First-principles data

Calculations on B2HgO6Ti in R-3, No. 148 (under biaxial strain of -1.5% in the (0001) plane) with MACE-MPA-0 (machine-learned potential) yield an energy relative to the unstrained cell of 4.178 meV/atom and a mean in-plane stress, positive in tension of -4.096 GPa.
With rev-vdW-DF2, we obtain for a sheet of WMoO6 (+1% uniaxial strain along a shortest lattice vector) a computed band gap of 0.86 eV.
Calculations on ordered MoSe1.25Te0.75 in Pm, No. 6 (biaxially strained by -1.5% in the (001) plane, cell otherwise fixed) with PBE+D3(BJ) yield a lowest optical phonon at the zone centre (negative if imaginary) of 31.42 cm⁻¹.
Calculations on GaLiS4V in Imma, No. 74 with SevenNet-l3i5 (machine-learned potential) (remark: without LO-TO splitting) yield a highest zone-center phonon frequency of 393 cm⁻¹.
With PET-MAD-S 1.6+D3(BJ) (machine-learned potential), we obtain for SSeZr in C2/m, No. 12 (remark: without LO-TO splitting) a highest zone-center phonon frequency of 308 cm⁻¹.
Calculations on SnSi3O8 in Cmmm (Cmm2 order) with HSE06 hybrid DFT yield a computed band gap of 5.36 eV.
Calculations on cubic antiperovskite Ca3NSb (under uniaxial strain of -1% in the [110] direction) with DFT (PBE) yield a lowest optical phonon at the zone centre (negative if imaginary) of 104.3 cm⁻¹.
With DFT (PBEsol), we obtain for FeMnNi3Pd3 in P-4m2, No. 115 a density of states within about 0.2 eV of the Fermi level of 0.697 states/eV per atom and a largest spin moment on one atom of 3.450 μB.
Calculations on fluorite calcium difluoride (under biaxial strain of -0.5% in the (111) plane) with r2SCAN meta-GGA yield a static dielectric constant of 7.2. In experiments on unstrained CaF2 (fluorite, Fm-3m), the static permittivity is 6.81.
With MACE-MPA-0 (machine-learned potential), we obtain for Hf2N5Ti2V in I4/mmm, No. 139 (under biaxial strain of +1% in the (001) plane) a volume of 10.6 Å³ per atom.
With PBE+D3(BJ), we obtain for layered perovskite F4K2Mg a volume of 15.0 Å³ per atom.
Calculations on Ni3Cu3Sn2 in R-3m (at 10 GPa) with DFT (PBE) yield a density of states within about 0.2 eV of the Fermi level of 0.432 states/eV per atom.
With optB88-vdW, we obtain for Al2NP in P3m1, No. 156 (under biaxial strain of -3% in the (0001) plane) an energy relative to the unstrained cell of 21.84 meV/atom and a mean in-plane stress, positive in tension of -7.770 GPa.
Calculations on Sn3Si2 in R3m with r2SCAN meta-GGA (remark: doubtful: it includes the strain energy of another functional's geometry) yield a formation energy of 0.14 eV per atom.
Calculations on W in Im-3m with PET-MAD-S 1.6 (machine-learned potential) yield a longitudinal speed of sound in a polycrystal of 4.578 km/s, a transverse speed of sound in a polycrystal of 2.562 km/s and an elastic Debye temperature of 337.4 K. Experimentally, it has a longitudinal speed of sound of 5.18 km/s (ultrasonic), a transverse speed of sound of 2.84 km/s (bcc) and a Debye temperature of 383 K (calorimetric, limit T to 0 K).
With SevenNet-0 (machine-learned potential), we obtain for Ru3Si3VZr2 in Amm2, No. 38 a shear modulus (Hill average) of 46.06 GPa, a Young's modulus (Hill average) of 127.6 GPa, a Poisson's ratio (Hill average) of 0.385, a longitudinal speed of sound in a polycrystal of 5.749 km/s, a transverse speed of sound in a polycrystal of 2.484 km/s and an elastic Debye temperature of 336.2 K.
Calculations on Au2LiSb2 in I4/mmm, No. 139 (at 2 gigapascals) with DFT (PBE) (remark: doubtful) yield a density of states within about 0.2 eV of the Fermi level of 0.389 states/eV per atom.
With DFT (PBE), we obtain for Pb3ZrPtSe7 in I4mm (remark: doubtful: it includes the strain energy of another functional's geometry) a formation energy of -0.42 eV per atom.
With DFT (PBE), we obtain for SrV2 in P4332, No. 212 (remark: not the ground state) a density of states within about 0.4 eV of the Fermi level of 1.544 states/eV per atom, a spin polarisation near the Fermi level of 17.57 % and a largest spin moment on one atom of 0.403 μB.
With DFT (PBEsol), we obtain for an isolated sheet of InS6Sb3 (remark: doubtful) an electron affinity of 4.82 eV.
Calculations on BeTe2Zn in P3m1, No. 156 with HSE06@PBE yield a computed band gap of 2.45 eV.
With DFT (PBEsol), we obtain for TiMoCo4 in Pmma a density of states within about 0.4 eV of the Fermi level of 1.535 states/eV per atom, a spin polarisation near the Fermi level of -10.28 % and a largest spin moment on one atom of 0.384 μB.
Calculations on ordered YSc0.5Ga0.5N2 in Cm, No. 8 with PET-OMAD-S+D3(BJ) (machine-learned potential) (remark: without LO-TO splitting) yield a highest zone-center phonon frequency of 624 cm⁻¹.
Calculations on CGe2Si3 in P3m1, No. 156 with r²SCAN+SOC yield a formation energy of 0.32 eV per atom.
Calculations on CCrOTi in Cm, No. 8 (at the lattice parameters of CrTiCN) with PW91 yield a density of states within about 0.4 eV of the Fermi level of 0.555 states/eV per atom and a largest spin moment on one atom of 1.627 μB.
With PBEsol+D3(BJ), we obtain for AlB2N3 in P63/mmc, No. 194 (at 6 gigapascals) a mean electron effective mass of 0.44 electron masses.
Calculations on GaPb3 in P63/mmc, No. 194 with SCAN yield a volume of 28.1 Å³ per atom.
With SevenNet-l3i5+D3(BJ) (machine-learned potential), we obtain for cubic lanthanum aluminium oxide in Pm-3m, No. 221 a formation energy of -3.43 eV per atom. When La2Al2O6 (R-3c) is measured, the formation enthalpy is -3588 kJ/mol, or -3.7185 eV/atom (298 K).
Calculations on ClPZn2 in P3m1, No. 156 (under biaxial strain of +1% in the (0001) plane) with SevenNet-l3i5+D3(BJ) (machine-learned potential) yield an energy relative to the unstrained cell of 1.613 meV/atom and a mean in-plane stress, positive in tension of 1.113 GPa.
With DFT (PBEsol), we obtain for ordered Hf0.5Zr0.5Si2 in Pmma, No. 51 (under biaxial strain of -0.5% in the (010) plane) a density of states within about 0.4 eV of the Fermi level of 0.249 states/eV per atom.
With PET-OMat-S (machine-learned potential), we obtain for NbAlC2 in P3m1 (remark: doubtful) a formation energy of 0.02 eV per atom.
Calculations on L21 AlNbRu2 with DFT (PBEsol) yield a density of states within about 0.2 eV of the Fermi level of 0.081 states/eV per atom.